Simulation summary

HfSnPtSe6 (P3m1, trigonal); MS1 (remark: doubtful: it includes the strain energy of another functional's geometry); E_form: -0.69 eV per atom
Ga2AlAs3 (Cm, monoclinic); r²SCAN; E_form: -0.51 eV per atom
TaNbN (P4/nmm, tetragonal); HSE (remark: doubtful: it includes the strain energy of another functional's geometry); E_form: -0.81 eV per atom
GeGa4Se7 (P-3m1); rev-vdW-DF2; E_form: -0.41 eV per atom
AuCuSb (F-43m, cubic); GGA-PBEsol; E_form: 0.05 eV per atom
TaV2C2 (P6_3/mmc, hexagonal); PET-OMat-S (machine-learned potential); E_form: -0.42 eV per atom
Hf4NbGa3 (I4/mmm, tetragonal); r²SCAN; E_form: -0.39 eV per atom
LaNi2In (R-3m, rhombohedral); SevenNet-l3i5 (machine-learned potential); E_form: -0.38 eV per atom